Within ωB97X-D3(BJ), the gas-phase reaction Al(CH3CH(CH3)O)(CH3)2 + Si(NH2)4 → Al(CH3)2(NH2) + Si(NH2)3(OCH(CH3)2) (second reactant: a molecular model of an amino group; surface modeled: silicon nitride) is found to have a length of the first reactant's aluminum–oxygen bond undergoing reaction of 1.70 Å, a first-reactant Mayer bond order for the Al–O bond that undergoes reaction of 1.14, a Hirshfeld charge of Al in the first reactant of 0.61 e, a Si–N interatomic distance for the bond undergoing reaction in the second reactant of 1.72 Å, a second-reactant Mayer bond order for the Si–N bond that undergoes reaction of 1.18 and a charge on the silicon centre in the second reactant by Hirshfeld partitioning of 0.46 e.
the product-side complex on the gas-phase ligand-exchange pathway from Hf(CH3O)4 + AlH3 to HfH(CH3O)3 + AlH2(CH3O) (spin-zero state) was studied in ωB97X-D3(BJ), where its Al-O internuclear distance for the bond formed in going from reactants to products equals 1.82 Å and its MBO(Al–O) for the bond formed during the reaction equals 0.67.
Within B3LYP-D4/C-PCM, the third transition state in the aqueous cleavage of the Al-O bond of Al(OH)2(H2O)-OSi(OH)3 (a cluster model of a silicate of Al) by HCl (3 further explicit waters, etchant at 1 mol/L, its parts already together, a path on which the metal first binds the new group; at this point: Al-O breaks) is found to have an Al(central)–O(leaving) bond length of 2.448 Å and an imaginary frequency (absolute value) of 85 cm-1.
Within ωB97X-D3(BJ), the gas-phase reaction Al(CH3CH(CH3)O)(CH3)2 + HOSiH2OSiH2OH → Al(OSiH2OSiH2OH)(CH3)2 + CH3CH(CH3)OH (second reactant: a molecular model of a pair of neighbouring silanols; surface modeled: silica) is found to have a length of the first reactant's aluminum–oxygen bond undergoing reaction of 1.70 Å, a first-reactant Mayer bond order for the Al–O bond that undergoes reaction of 1.14, a Hirshfeld charge of Al in the first reactant of 0.61 e, a H–O interatomic distance for the bond undergoing reaction in the second reactant of 0.97 Å and a second-reactant Mayer bond order for the H–O bond that undergoes reaction of 0.93.